DFT results

Crystal	Symmetry	Theory	Volume [Å3/atom]
trigonal Cd5ZnS2Te4	P3m1	PBEsol	29.8